Computed values

Within r2SCAN, SrMgH4 [Cmc21] is found to have a calculated band gap Eg of 3.19 eV.